First-principles data

Calculations on the aqueous cleavage of the Hf-O bond of Hf(OH)3-OY(OH)2(H2O) (a cluster model of doped or mixed HfO2) by water (microsolvated by 3 additional waters, hydrolysis in pure water) with r2SCAN-D4/SMD//B3LYP-D4 (remark: this method missed its lab check; the change with temperature is unreliable; the metal has fewer neighbors than in many solids, so may react far more easily than its film; the metal may hold too few waters; ωB97M-V's barriers on metals are below measured ones; forms with a further bridge, which can be much lower, were left out) yield a log10 of the Eyring rate constant per bond (s⁻¹) in pure water at 80 °C of 4.7 and a log10 of the Eyring rate constant per bond (s⁻¹) in pure water at 160 °C of 5.9.